DFT results

## wurtzite gallium(III) nitride, N interstitial adjacent to Sc incorporated on the Ga sublattice, charge -1, atom: Ga with 5 N at 1.96 to 2.17 Å, 2.2 Å from the defect
r2SCAN ΔSCF results
remark: such values missed their lab check, which had only other elements
change in gallium 2p binding energy from its perfect-crystal value: -0.72 eV
initial-state contribution to the Ga 2p core-level shift relative to the perfect crystal: -0.73 eV
final-state relaxation contribution to the Ga 2p BE shift from the perfect-lattice value: 0.01 eV

## amorphous In-Zn oxide (In:Zn = 2:1), O atom (bonded to 2 In and 2 Zn; 3.02 Å from the defect) at an O vacancy (charge +2; the missing O was bonded to 3 In; nearest metals In at 2.0 Å, In at 2.3 Å, Zn at 3.3 Å, In at 3.3 Å and In at 3.6 Å)
LAK on r2SCAN geometries results
remark: such values missed their lab check; a learned potential made the glass; the structure isn't a minimum in HSE06; includes a lasting rearrangement of the glass
¹⁷O quadrupolar coupling constant C_Q: -2.09 MHz

## MgO (Fm-3m), Na on Mg's site, charge -1
DFT-r2SCAN results
remark: such values missed their lab check
O 1s core-electron binding energy shift ΔCEBE referenced to defect-free bulk (initial-state model, mean of 6 atoms at a distance of 2.2 Å from the defect centre): -0.87 eV

## W(C2H5)F(ads) → WF(ads) + C2H5(ads) on W(110)
RPBE//rev-vdW-DF2 results
forward activation barrier from the adsorbed reactant: 0.80 eV

## transition state of the gas-phase reaction HfCpCl3 + Si(NH2)(OSiH3)3 → Hf(NHSi(OSiH3)3)CpCl2 + HCl, singlet path; second reactant: a molecular model of an amino group on oxide; surface modeled: silicon oxynitride
ωB97X-D3(BJ) results
remark: another of the model's groups binds in the highest saddle, which may lie too low
distance between the Hf and Cl atoms of the bond being broken: 3.49 Å
MBO of the breaking Hf–Cl bond: 0.21
distance between the H and N atoms of the bond being broken: 1.72 Å
MBO of the breaking H–N bond: 0.09
length of the forming Hf–N bond: 2.14 Å
Hf–N Mayer bond order (forming bond): 0.79

## Pd at the Σ5 (001) twist GB in fcc Cu, solute swapped for a Cu atom 1.1 Å from the plane of the boundary, one per 0.64 nm² of boundary area
DFT-r2SCAN results
remark: this method missed its lab check
solute segregation energy, referenced to a substitutional site in bulk Cu (negative values favour segregation): -0.09 eV

## dissociation of adsorbed SiHI into adsorbed SiI and H on the Co/Si-terminated CoSi2(110) surface
r2SCAN+rVV10//rev-vdW-DF2 results
remark: not checked against measurements
reaction energy relative to isolated adsorbed species, without coadsorbate interactions: -0.59 eV

## F_i in a-In-Zn-O (In:Zn = 1:3), site where it relaxes to a fluoride ion in charge state -1, F coordinated to two Zn atoms at 2.03 and 2.05 Å, E_F at the CBM, relative to ½F2
DD-PBE0 results
remark: a learned potential made the glass; not checked against measurements; one site in one model
charged-state formation energy (q = -1): -3.16 eV

## β-phase Si3N4 (0001) surface with areal densities of 6.0 NH2/nm² and 6.0 NH/nm², band of the antisymmetric C-H stretch of CH3 bonded to C (12 modes per cell) at the reacting site after the step N-H* + Mo(NtBu)2(NMe2)2 → N-Mo(NtBu)2(NMe2)* + HNMe2, 1.5 nm² per periodic cell
rev-vdW-DF2 results
remark: not checked against measurements; the product may have lower forms
absolute IR intensity A per cell (E-field perpendicular to the surface): 46 km/mol

## hydroxylated wurtzite ZnO(0001), with 5.6 bridging OH per nm², In atom (in CH3In; bonded to C, and to 3 O of the surface) of the adsorbed product of the step O-H* + O-InMe2* → (O)2InMe* + CH4 (earlier: InMe3 binds at O-H and loses Me as CH4), coverage 0.92 per nm²
r2SCAN on r2SCAN+rVV10 geometries results
remark: the slab has an unscreened polarization field; the product may have lower forms
In Bader charge (ground state): 1.59 e
In Bader charge (core-hole state, incl. hole charge): 1.97 e
adsorbate Bader electron gain in the core-hole state (overstates charge transfer): 0.41

## TiC (titanium monocarbide) (Fm-3m), N diffusing interstitially, ground state N on a C site with the C atom pushed out, 1 bar each of NH3 and H2, dilute limit, no compound formation
RPBE + harmonic transition-state theory on rescaled r2SCAN geometries and vibrations results
remark: not checked against measurements; the lowest interstitial has a host atom off its site, which may take a high barrier to reach; in the undisturbed crystal it would dissolve less, bind to vacancies much more strongly and perhaps move faster
base-10 logarithm of the permeability in atoms per meter per second at 100 °C: -41.3
base-10 logarithm of the permeability in atoms per meter per second at 400 °C: -12.3
base-10 logarithm of the permeability in atoms per meter per second at 800 °C: 1.3

## clean Rh(100) surface after uptake of 10.5 Cl atoms/nm², reaction Cl(g) → Cl(surface), 1.15 nm² slab cell
r2SCAN+rVV10 results
remark: this method missed its lab check; its electronic state is in doubt; r2SCAN+rVV10's magnetism here may be an artefact
mean reaction energy between zero coverage and this coverage: -3.35 eV